We ran r²SCAN+rVV10//rev-vdW-DF2 on dissociation of adsorbed C$_{2}$H$_{6}$ into 2 adsorbed CH$_{3}$ on Rh(111) (remark: not checked against measurements; the slab's lower magnetic state isn't used) and found that its ΔE$_{rxn}$ (species adsorbed separately) is 0.02 eV. When the reaction Ir(EtCp)* + O* → Ir(cyclo[C(CHCH3)CHCHCHCH])* + OH* on Ir(211) is calculated with rev-vdW-DF2 (remark: this method puts whole depositions too far uphill), the ΔE$_{rxn}$ (species adsorbed separately) is -0.61 eV.